[r2SCAN+rVV10] lone V ad-atom on Zn(0001): d_min(adatom–Zn) at the saddle point of the lowest-energy hopping path = 2.57 Å, adatom z coordinate at the saddle point of the easiest hop, with the clean surface's topmost atom at z = 0 = 1.94 Å, Bader charge at the transition state of the lowest-barrier hop = 0.45 e, unsigned Hirshfeld spin moment of the adatom in the transition state for the easiest hop = 3.82 μ_B